{"compound": "cobalt mononitride", "space_group": "F-43m", "system": "-3% uniaxial strain along [110]", "method": "rSCAN", "density of states within about 0.2 eV of the Fermi level [states/eV per atom]": 0.685, "mean Fermi velocity [10⁵ m/s]": 5.169}
{"compound": "GaTa4Si", "space_group": "I422", "method": "vdW-DF-cx", "density of states within about 0.2 eV of the Fermi level [states/eV per atom]": 0.554}
{"compound": "blue gold (In2Au)", "system": "+1.6% uniaxial strain along [111], other dimensions held", "method": "r2SCAN", "density of states within about 0.2 eV of the Fermi level [states/eV per atom]": 0.338, "mean Fermi velocity [10⁵ m/s]": 11.93, "energy relative to the unstrained cell [meV/atom]": 1.272, "uniaxial stress, positive in tension [GPa]": 1.289}
{"compound": "NiSrBr6", "space_group": "R-3m", "method": "r2SCAN", "density of states within about 0.2 eV of the Fermi level [states/eV per atom]": 0.204}
{"compound": "AlZnMgCa", "space_group": "F-43m", "method": "LDA", "density of states within about 0.2 eV of the Fermi level [states/eV per atom]": 0.300, "mean Fermi velocity [10⁵ m/s]": 9.173, "shear modulus (Hill average) [GPa]": 32.73, "Young's modulus (Hill average) [GPa]": 80.80, "elastic constant C11 [GPa]": 72.38, "elastic constant C12 [GPa]": 39.89}
{"compound": "Ti4AuAg", "space_group": "Cmmm", "method": "PBEsol", "density of states within about 0.2 eV of the Fermi level [states/eV per atom]": 0.639, "shear modulus (Hill average) [GPa]": 50.33, "Young's modulus (Hill average) [GPa]": 134.6, "Poisson's ratio (Hill average)": 0.338, "longitudinal speed of sound in a polycrystal [km/s]": 4.973, "transverse speed of sound in a polycrystal [km/s]": 2.463}
{"compound": "InGeSb", "space_group": "P6_3mc", "system": "on the lattice of InSnSb", "method": "r2SCAN", "density of states within about 0.2 eV of the Fermi level [states/eV per atom]": 0.340}
{"compound": "PbGe7", "space_group": "R3", "method": "vdW-DF3-opt1", "density of states within about 0.2 eV of the Fermi level [states/eV per atom]": 0.286}
{"compound": "CdAlB4", "space_group": "P6/mmm", "method": "TM", "density of states within about 0.2 eV of the Fermi level [states/eV per atom]": 0.145}
{"compound": "titanium mononitride", "system": "+1.2% shear strain between [001] and [110]", "method": "r2SCAN", "density of states within about 0.2 eV of the Fermi level [states/eV per atom]": 0.406, "mean Fermi velocity [10⁵ m/s]": 7.279, "Drude plasma energy (mean over directions) [eV]": 7.851, "resistivity times mean free path, ρλ (mean over directions) [10⁻¹⁶ Ω m²]": 6.012, "energy relative to the unstrained cell [meV/atom]": 0.793, "shear stress [GPa]": 2.182, "experimental value": "unstrained TiN (Fm-3m): plasma energy 7 eV"}
{"compound": "Hf2CS MAX phase", "method": "SOGGA", "density of states within about 0.2 eV of the Fermi level [states/eV per atom]": 0.174}
{"compound": "Sr3ZnO", "space_group": "Pm-3m", "system": "on the lattice of Ca3ZnO", "method": "LDA", "density of states within about 0.2 eV of the Fermi level [states/eV per atom]": 0.794}
{"compound": "SbGaSe2Te", "space_group": "Cm", "method": "rVV10", "density of states within about 0.2 eV of the Fermi level [states/eV per atom]": 0.121}
{"compound": "PdOsP", "space_group": "F-43m", "method": "r2SCAN", "density of states within about 0.2 eV of the Fermi level [states/eV per atom]": 0.356, "mean Fermi velocity [10⁵ m/s]": 8.504}
{"compound": "AlPd5", "space_group": "C2/m", "system": "on the lattice of Pd5Sn", "method": "optB86b-vdW", "density of states within about 0.2 eV of the Fermi level [states/eV per atom]": 0.894}
{"compound": "LaYPt2", "space_group": "Amm2", "system": "+0.8% biaxial strain in the (001) plane", "method": "HSE06", "density of states within about 0.2 eV of the Fermi level [states/eV per atom]": 0.550, "mean Fermi velocity [10⁵ m/s]": 5.486, "energy relative to the unstrained cell [meV/atom]": 1.178, "mean in-plane stress, positive in tension [GPa]": 1.026}
{"compound": "RuVGe", "space_group": "P-6m2", "system": "on the lattice of NbRuGe", "method": "PBEsol+SOC", "density of states within about 0.2 eV of the Fermi level [states/eV per atom]": 0.810, "mean Fermi velocity [10⁵ m/s]": 3.629}
{"compound": "ScNi2", "space_group": "Fd-3m", "method": "r2SCAN+rVV10", "density of states within about 0.2 eV of the Fermi level [states/eV per atom]": 0.681}
{"compound": "TiMoS3Se", "space_group": "Cm", "system": "on the lattice of TiZrS3Se", "method": "optB86b-vdW", "density of states within about 0.2 eV of the Fermi level [states/eV per atom]": 0.622, "spin polarisation near the Fermi level [%]": 33.16, "largest spin moment on one atom [μB]": 1.352}
{"compound": "nickel diselenide", "space_group": "P-3m1", "system": "+2.4% biaxial strain in the (0001) plane", "method": "LDA", "density of states within about 0.2 eV of the Fermi level [states/eV per atom]": 0.484, "mean Fermi velocity [10⁵ m/s]": 5.033}
{"compound": "SnZnHf4N2", "space_group": "P-6m2", "method": "HSE06", "density of states within about 0.2 eV of the Fermi level [states/eV per atom]": 0.270}
{"compound": "In2GaZnAu4Ca2", "space_group": "C222", "method": "HSE06", "density of states within about 0.2 eV of the Fermi level [states/eV per atom]": 0.393}
{"compound": "VPtGa", "space_group": "P63/mmc", "method": "r2SCAN+rVV10", "remark": "not the ground state; doubtful", "density of states within about 0.2 eV of the Fermi level [states/eV per atom]": 0.992}
{"compound": "ruthenium monosilicide", "space_group": "Cmcm", "system": "on the lattice of PtSi", "method": "LAK", "density of states within about 0.2 eV of the Fermi level [states/eV per atom]": 0.763, "mean Fermi velocity [10⁵ m/s]": 4.387}